First-principles data

HSE06 on r2SCAN geometries run on amorphous gallium zinc oxide with an atomic Ga:Zn ratio of 1:2, O atom (bonded to 2 Ga and 2 Zn; 3.49 Å from the defect) at an O vacancy (charge +2; the missing O was bonded to 4 Zn; nearest metals Zn at 1.9 Å, Zn at 2.1 Å, Zn at 2.4 Å, Zn at 3.0 Å and Zn at 3.3 Å) (remark: such values missed their lab check; a learned potential made the glass) finished: quadrupole coupling C_Q of ¹⁷O = -3.66 MHz
HSE06 on r2SCAN geometries run on amorphous Ga2O3 (a-Ga2O3), O atom (of a hydroxyl; neighbours Ga at 1.87 Å (which has 4 O), Ga at 2.22 Å (5 O); H at 0.969 Å; 0.97 Å from the defect) at interstitial H (charge +1; as a hydroxyl; nearest metals Ga at 2.4 Å, Ga at 2.7 Å, Ga at 3.1 Å, Ga at 3.3 Å and Ga at 3.3 Å) (remark: such values missed their lab check; a learned potential made the glass; the sign means little, as η is near 1) finished: quadrupole coupling C_Q of ¹⁷O = 6.79 MHz, field-gradient asymmetry η = 0.99